Computed values

LAK gives a 2D sheet of Bi$_2$BrCl$_2$I$_3$ (remark: doubtful: it includes the strain energy of another functional's geometry) a mixing enthalpy ΔH$_{mix}$ with respect to Bi$_2$Br$_3$I$_3$ and Bi$_2$Cl$_3$I$_3$ in the same 2D structure of -0.011 meV/atom.
LAK gives a 2D sheet of Bi$_2$Br$_2$ClI$_3$ (remark: doubtful: it includes the strain energy of another functional's geometry) a mixing enthalpy ΔH$_{mix}$ with respect to Bi$_2$Br$_3$I$_3$ and Bi$_2$Cl$_3$I$_3$ in the same 2D structure of -0.092 meV/atom.